Calculated properties

r2SCAN predicts that LiNiC2O6 [R-3] has a calculated Eg of 0.00 eV.